First-principles data

| Compound | Space group | Theory | Result |
|---|---|---|---|
| Cs3Y2BiSe6 | C2/m | r²SCAN+rVV10 | E_above_hull 0.0 meV per atom; cohesive energy 4.15 eV atom⁻¹; density 5.36 g/cm3; spin-orbit-corrected formation energy per atom -1.646 eV atom⁻¹ |
| SrZrGeO5 | C2/c | r²SCAN shifted to the HSE06 gap | static index of refraction (electronic only) 1.84; clamped-ion dielectric permittivity ε(∞) 3.38; refractive index n (λ = 589 nm) 1.86; Δn(λ → ∞) 0.073; Δn(589 nm) 0.080; reciprocal dispersive power 44 |